Simulation summary

compound, symmetry, case, method, result
rock-salt hafnium(III) nitride, "Fm-3m, no. 225", at a pressure of 10 GPa, r²SCAN, density of states within about 0.2 eV of the Fermi energy 0.285 states/eV per atom; avg. Fermi velocity vF 11.45 10⁵ m/s
chromic bromide (CrBr3), -, "atomically thin sheet, biaxially strained in plane by +0.5%", WC, ionization potential (IP) 6.41 eV
HfTiTa2Nb2C6, P3m1, -1.2% uniaxial strain along [0001], GGA-PBEsol, mean ε_trans 0.306 %
La2NiSiO6, "P-1, no. 2", -, r²SCAN, calculated energy gap 2.64 eV